Computed values

According to PET-OMat-S (machine-learned potential), orthorhombic Pb6Sn2Se3Te5 [#38] (remark: without LO-TO splitting) has an ω_max(Γ) of 125 cm⁻¹.